Computed values

| compound | symmetry | system | functional | remark | result |
|---|---|---|---|---|---|
| Ru substituting for Sc at the coincidence interface of Al3Sc(111) with Ti(0001) | - | one solute atom per 0.87 nm², matched at 1:4 surface cells, rotated by 0°, Ti strained by -1.6% and -1.6% | RPBE | the same calculation in r2SCAN missed its lab check; an idealized interface, with no sites tried inside the Ti; the conductor would break within itself first | solute-induced change in the work of separation per solute atom in the Rice-Wang model, solute on the Al3Sc side after fracture (negative = embrittling) 0.38 eV |
| orthorhombic (Pca2_1) Hf0.5Zr0.5O2(001) ferroelectric capacitor with N-terminated TiN(111) electrodes at zero bias | - | 8 cation planes thick, ordered alloy, rock-salt TiN strained to fit the film, abrupt single-domain model, polarization counted from cubic fluorite, with 1/2 O added and 1/2 H added for each outermost cation at its top interface, polarized away from the top interface | r2SCAN+rVV10 | not checked against measurements; an electrode reconstructed | internal electric field along the film normal (positive along the polarization) 6.2 MV/cm |
| aqueous HF etching step breaking the Si-O bond of Si(C2H5)(CH3)2-OSiH3 (silylated oxide or low-k film cluster model) | - | 3 extra explicit H2O, [etchant] = 1 M, direct route, no adduct | r2SCAN-D4/SMD//B3LYP-D4 | this method missed its lab check | ΔG of the reactant complex vs. separated reactants (25 °C) 23.8 kJ mol⁻¹; free-energy barrier from the separated reactants at 25 °C for forming Si–F and breaking Si–O with 4 H transfers 99.2 kJ mol⁻¹; Gibbs free energy change from the separated reactants to the product complex at 25 °C 18.0 kJ mol⁻¹ |
| 4H-silicon carbide | - | interstitial fluorine atom neighboring boron substituting for silicon, 4H polytype, charge -1, spin 1/2, on the quasi-cubic site of Si, about C1 symmetry, nucleus: C with 4 Si at 1.88 to 1.91 Å, 3.31 Å from the atom with the most spin | r2SCAN on HSE06 geometries | this charge is never the stable one | atomic spin population (Voronoi partitioning) 0.026 electrons |
| non-crystalline SiO2 bearing 4.1 surface OH groups per nm² | - | reaction O-H* + O-Nb(NtBu)(NEt2)2* → (O)2Nb(NtBu)(NEt2)* + HNEt2 (later ligand exchange; following O-H* + Nb(NtBu)(NEt2)3 → O-Nb(NtBu)(NEt2)2* + HNEt2; the grafted Nb is bonded to one O of the surface), cell area 1.45 nm² | RPBE//r2SCAN+rVV10 | not checked against measurements; may be largely strain; one patch of a glass that a learned potential made | reaction energy to the separated products -0.53 eV; ΔE to the adsorbed products (before desorption) -0.18 eV; desorption energy of the gas-phase product -0.34 eV |
| Ta | Im-3m | randomly placed Br atoms on Ta sites, 3.0 per 100 lattice sites, atoms at rest, averaged over directions | PBEsol + Kubo-Greenwood | - | residual electrical resistivity 21.7 uOhm cm; concentration-normalised residual resistivity of the defects 7.2 μΩ cm per % of sites |
| first intermediate in the aqueous cleavage of the Si-Si bond of Si(OH)F-Si on an edge of a ten-atom cage cut from silicon and capped with H, as on a (100) face (a cluster model of silicon) by OH⁻ with N(CH3)4⁺ | - | 3 further explicit waters, etchant at 1 mol/L, its parts already together, associative path; at this point: adduct | ωB97M-V/SMD//B3LYP-D4 | - | Si–Si(leaving group) Wiberg bond index 0.88; IAO atomic charge at the Si centre 1.18 e; IAO partial charge of the leaving silicon atom -0.03 e |
| hydroxylated anatase TiO2(001), with 4.7 terminal OH per nm² | - | Ti atom (in C6H18N3O3Ti; bonded to 3 N, and to O of the surface) of the adsorbed product of the step O-Ti(NMe2)3* + O3 → O-Ti(NMe2)2(NMeCH2-OOOH)* (earlier: Ti(NMe2)4 binds at O-H and loses NMe2 as HNMe2), coverage 0.78 per nm² | PBEsol ΔSCF on r2SCAN+rVV10 geometries | its lab check passed, but had no case like this; the real surface's full reconstruction is left out; its calibration, in a metal, may not carry over; the product may have lower forms; less sure for a transition metal in a compound | Ti 2p3/2 binding energy (referenced to the vacuum level of the adsorbate-free surface, calibrated to one measured line) 461.12 eV |
| m-zirconium dioxide | - | yttrium substituting for zirconium, charge +1, spin 1, about C1 symmetry, nucleus: O with 3 Zr at 2.09 to 2.40 Å and 1 O at 2.26 Å, 2.68 Å from the atom with the most spin | PBEsol on HSE06 geometries | a lower, rearranged state exists | isotropic ¹⁷O hyperfine constant A_iso -22.1 MHz; uniaxial hyperfine constant b of the oxygen-17 nucleus (A∥ = a + 2b) -27.4 MHz; electric quadrupole interaction constant eQV_zz/h of O-17 -5.61 MHz; atomic spin population (Voronoi partitioning) 0.508 electrons |
| cobalt disilicide | Fm-3m | cleavage along a (111) plane decorated with H interstitials, fluorite prototype, 2.05 H/nm² or 1 per 4 primitive cells in the plane, uncharged cell, cleavage between planes with d = 1.53 Å, Si outermost on both fracture surfaces | r²SCAN | not checked against measurements; the guest affects this cut only indirectly | rigid ΔW_sep per H atom (doped minus pure crystal) -0.13 eV; maximum traction under rigid separation 30.5 GPa; peak traction change Δσ_max/σ_max,0 relative to the pure crystal -0.7 % |
| product complex of the gas-phase ligand exchange Ru(acac)2(CO)2 + Al(CH3)3 → Ru(acac)(CH3)(CO)2 + Al(acac)(CH3)2 | - | singlet; acac: acetylacetonate | PW6B95-D3(BJ)//ωB97X-D3(BJ) | not checked against measurements | ΔH(298 K) relative to separated reactants -171.1 kJ mol⁻¹ |
| amorphous Ta3N5 | - | reaction Ta-N + H2S → Ta-SH + H-N of one molecule with one Ta-N bond, at one 1.94 Å bond picked for a low product, with the attacked Ta bonded to 5 N, and the leaving N to 3 Ta at angles of 100° and 102° to the bond | PBE0-D3(BJ) on r2SCAN+rVV10 geometries | the same calculation in r2SCAN+rVV10 missed its lab check on reaction energies; a learned potential made the glass; other bonds change too; the search is unsure in glasses with a metal; the molecule falls apart with no barrier; the attacked bond doesn't fully break | E(product) − E(empty glass) − E(free molecule) -0.75 eV |
| amorphous Ga-Zn mixed oxide with a molar Ga-to-Zn ratio of 5:1 | - | O atom (bonded to 3 Ga; to 2 Ga without the defect; 3.25 Å from the defect) at interstitial H (charge +1; as a hydroxyl; nearest metals Ga at 2.4 Å, Zn at 2.5 Å, Ga at 3.0 Å, Ga at 3.1 Å and Ga at 3.2 Å) | LAK on r2SCAN geometries | such values missed their lab check; a learned potential made the glass | C_Q(¹⁷O) 4.54 MHz |
| clean Si(100)-p(2×2) with buckled dimers | - | one impact of a neutral 25 eV Br atom, normal incidence, impact parameters 1.79 Å to top-layer Si and 0.84 Å to Si at depth 1.4 Å, slab at 0 K, depth measured from the topmost host atom, positive inward | r2SCAN molecular dynamics | one trajectory, not a mean | kinetic energy of the target slab 1.1 fs into the simulation 0.00 eV; kinetic energy of the target slab 9.1 fs into the simulation 0.01 eV; kinetic energy of the target slab 17 fs into the simulation 0.03 eV; kinetic energy of the target slab 24.8 fs into the simulation 0.08 eV; kinetic energy of the target slab 32.6 fs into the simulation 0.23 eV; kinetic energy of the target slab 38.5 fs into the simulation 1.64 eV |
| Pca2_1 Hf0.5Zr0.5O2(111) ferroelectric capacitor with Rh(111) electrodes under short-circuit boundary conditions | - | 6 cation planes thick, ordered alloy, fcc Rh strained to fit the film, abrupt single-domain model, polarization counted from cubic fluorite, with 1 O removed for each outermost cation at its top interface, polarized toward the top interface | TASK on r2SCAN+rVV10 geometries | the same calculation in HSE06 missed its lab check | Φ_n (P pointing away from the interface) 2.27 eV; electron injection barrier at the electrode to which the polarization points 1.59 eV; Φ_p (P pointing away from the interface) 3.03 eV; hole Schottky barrier height with polarization pointing toward the interface 3.71 eV |
| In-Ga-Zn oxide (amorphous, 3:2:1 metal atomic ratio) | - | O atom (bonded to 2 In, 1 Ga and 1 Zn; 2.64 Å from the defect) at an O vacancy (charge +2; the missing O was bonded to 1 In and 2 Ga; nearest metals In at 2.3 Å, Ga at 2.3 Å, Ga at 2.4 Å, In at 2.9 Å and In at 3.4 Å) | r²SCAN | not checked against measurements; a learned potential made the glass; includes a lasting rearrangement of the glass; without the cell's charged background, about 0.2 eV higher per unit of positive charge; with the core hole its sign may differ | initial-state contribution to the O 1s binding energy shift from the average over O atoms in the defect-free film 0.75 eV; ΔE_B(O 1s, initial state) with respect to the same site in the defect-free cell 0.80 eV |
| zinc selenide | - | boron substituting for selenium, defect charge -1, spin moment 2 μ_B, phonon-electron scattering not included | HSE06 (partly with r2SCAN force constants) + T-matrix and Boltzmann transport | the same calculation in r2SCAN missed its lab check on dopants that give free carriers; the defect's scattering is probably a little low; leaves out scattering by the defect's spin or reorientation; from a small supercell, whose images affect the defect strongly | defect concentration at which κ_latt(300 K) is 10% below its defect-free value 3.1e+19 cm⁻³; defect concentration at which κ_latt(300 K) is 50% below its defect-free value 5e+20 cm⁻³ |
| amorphous In-Ga-Zn oxide (In:Ga:Zn = 3:1:1) | - | In atom (bonded to 6 O; 3.07 Å from the defect) at an O vacancy with one H 2.2 Å away (charge -1; as H on metal; the missing O was bonded to 2 In and 1 Zn; the metals nearest to the vacant site are In at 1.6 Å, Zn at 1.7 Å, In at 2.4 Å, Ga at 3.3 Å and In at 3.5 Å) | HSE06 on r2SCAN geometries | such values missed their lab check, which had only other elements; a learned potential made the glass; it may ionize in a larger cell; metals trap two of the electrons, and in HSE06 such forms are almost never as stable as charge +1 | ¹¹⁵In quadrupole coupling C_Q (eQV_zz/h) 210 MHz |
| Si2N2O | Cmc21 | P on Si's site next to P on Si's site, charge -2, atom: P with 1 O at 1.70 Å and 1 N at 1.83 Å, part of the defect | HSE06 ΔSCF on r2SCAN geometries | such values missed their lab check, which had only other elements | P 2p binding energy minus that of phosphorus substituting for silicon in charge state +1 -7.56 eV |
| an O vacancy holding one H in amorphous In-Sn oxide (In:Sn = 1:1) | - | mean over sites, Fermi level at the conduction band minimum, against ½O2 and ½H2 | HSE06 (relaxed in HSE06) | a learned potential made the glass; not checked against measurements; some of its traps are shallow in r2SCAN, and may ionise in a larger cell; at some sites another trap is over 1 eV lower | defect formation energy E^f[X^q] for q = -1 4.48 eV |
| aluminum nitride | F-43m | Ca_Al at the (111) intrinsic stacking fault, q = -1 | HSE06 on r2SCAN geometries (VASP) | not checked against measurements; uncertain by about 0.02 eV from the potential step across the fault | dopant segregation energy at the site closest to the fault plane, taken from the side of the polar fault with the lower dopant energy, negative values meaning segregation is favored 0.195 eV; dopant segregation energy at the most favorable site near the fault, taken from the side of the polar fault with the lower dopant energy, negative values meaning segregation is favored -0.083 eV |
| F-43m phase of BAs with Ge-for-B substitution at 3.12% of the B positions (doping level 1.1×10²¹ cm⁻³) | - | neutral dopants arranged periodically, fixed undoped r2SCAN cell, without spin-orbit interaction | LAK on r2SCAN geometries | not checked against measurements | ratio of doped to pristine band group velocity at the Fermi level, with supercell folding corrected for 0.97; spectral weight of the unfolded band at the Fermi surface 79 %; germanium admixture in the band at the Fermi energy 8.4 %; site-projected band weight at the Fermi surface (replaced atom, before doping) 1.4 % |
| amorphous In-Zn mixed oxide with a molar In-to-Zn ratio of 2:1 | - | O atom (of a hydroxyl; neighbours In at 2.25 Å (which has 5 O), In at 2.29 Å (6 O), In at 2.32 Å (6 O); H at 0.971 Å; 0.97 Å from the defect) at interstitial H (charge +1; as a hydroxyl; nearest metals Zn at 2.4 Å, In at 2.6 Å, Zn at 2.8 Å, In at 2.9 Å and In at 2.9 Å) | r²SCAN | such values missed their lab check; a learned potential made the glass | C_Q(¹⁷O) -5.82 MHz; quadrupolar asymmetry parameter η_Q 0.47 |
| bimolecular gas-phase exchange InCl3 + SiH2I2 → InCl2I + SiH2ClI | - | - | ωB97M-V//ωB97X-D3(BJ) | not checked against measurements | ΔH_r(T = 298 K) -44.7 kJ mol⁻¹; reaction free energy ΔG at 100 °C and 1 bar -49.5 kJ mol⁻¹; reaction free energy ΔG at 200 °C and 1 bar -50.8 kJ mol⁻¹; reaction free energy ΔG at 300 °C and 1 bar -52.0 kJ mol⁻¹; reaction free energy ΔG at 400 °C and 1 bar -53.3 kJ mol⁻¹ |